Task: estimate the rev-vdW-DF2 result for MoO<sub>2</sub>Br<sub>2</sub> adsorbed on the Mo(321) surface (remark: this method missed its lab check on binding energies; some starts fell apart, so it may be short-lived).
Answer: harmonic ΔG<sub>ads</sub> at 200 °C, 10 Pa -5.04 eV, harmonic ΔG<sub>ads</sub> at 300 °C, 10 Pa -4.75 eV and harmonic ΔG<sub>ads</sub> at 400 °C, 10 Pa -4.46 eV

Task: estimate the optB88-vdW//rev-vdW-DF2 result for CH<sub>4</sub> on the silicon-terminated (021) surface of C49-phase TiSi<sub>2</sub> (lattice parameters a < c < b) (remark: the same calculation in rev-vdW-DF2 missed its lab check on binding energies).
Answer: harmonic ΔG<sub>ads</sub> at 200 °C, 10 Pa 0.64 eV, harmonic ΔG<sub>ads</sub> at 300 °C, 10 Pa 0.80 eV and harmonic ΔG<sub>ads</sub> at 400 °C, 10 Pa 0.94 eV